Calculated properties

At the r²SCAN+rVV10+SOC level, IrAg2CuAl4 in P3m1 (under uniaxial strain of -1.6% in the [11-20] direction) shows a density of states within about 0.2 eV of the Fermi level of 0.220 states/eV per atom.

According to DFT (LDA), CoTeI in Pmmn has a density of states within about 0.2 eV of the Fermi level of 0.538 states/eV per atom.

At the HSE12s level, Ti4GaSn in P-6m2 shows a density of states within about 0.2 eV of the Fermi level of 0.537 states/eV per atom, a shear modulus (Hill average) of 75.55 GPa, a Young's modulus (Hill average) of 190.7 GPa, an elastic constant C11 of 244.4 GPa, an elastic constant C12 of 122.3 GPa and an elastic constant C13 of 48.20 GPa.

According to HSEsol+SOC, Ti5Mo in P-3m1 has a density of states within about 0.2 eV of the Fermi level of 1.113 states/eV per atom.